DFT results

crystal, symmetry, system, functional, result, lab value
triclinic C18H12N6NiS4, P-1, at p = 3 GPa, r²SCAN+D3(BJ), length of lattice vector a 6.969 Å; b-axis lattice constant 8.512 Å; c 8.901 Å; calculated density 1.879 g/cm3; average nearest-neighbor distance ⟨d_NN⟩ 1.206 Å; minimum first-shell distance around C 1.076 Å, -
tetragonal Nd2AlNO3, I4mm, -, HSE, calculated E_gap 2.1 eV, -
monoclinic C2H8N2, P21/c, at p = 4 GPa, TASK, calculated E_gap 6.5 eV, -
trigonal Hf4SnS9Se, P3m1, -, r²SCAN+D3(BJ), volume 23 Å3/atom, -
Al2BiO5, C2/c, on the lattice of In2BiO5, r²SCAN, electronic DOS in a window of about ±0.4 eV centered on the Fermi energy 0.330 states/eV per atom, -
orthorhombic Sc8Ru6CoRh, Cmmm, -, r²SCAN, volume 16 Å3/atom, -
monoclinic ordered Sn0.25Ge0.25Si0.5O2, Pm, -, LAK, direction-averaged hole mass m_h (harmonic mean) 1.414 m0, -
cubic Ni7Mg, Fm-3m, biaxially strained by +0.5% in the (001) plane, EAM (force field), volume 13 Å3/atom, -
trigonal zinc diarsenide, P-3m1, -, r²SCAN, length of lattice vector a 3.677 Å; c 4.830 Å; calculated density 6.320 g/cm3; average nearest-neighbor distance ⟨d_NN⟩ 2.645 Å; shortest interatomic distance involving Zn 2.684 Å, "ZnAs2 (monoclinic, P21/c): density = 4.94 g/cm³"
monoclinic Mn13Co2, C2/m, at p = 5 GPa, MEAM (force field), volume 12 Å3/atom, -
hexagonal Zr5Ge3, P63/mcm, at p = 3 GPa, r²SCAN, electronic DOS in a window of about ±0.4 eV centered on the Fermi energy 0.479 states/eV per atom, -
Cu4CdHgBr8, Amm2, -, GGA-PBEsol, minimum optical phonon frequency ω_min at the Γ point (imaginary modes negative) 22.09 cm-1; strong optical absorption onset E_onset at 10 μm⁻¹ 1.750 eV; reflectivity at 589 nm 15.80 %; RI at 589 nm 2.141; k (589 nm) 0.553; RI at 193 nm 2.317, -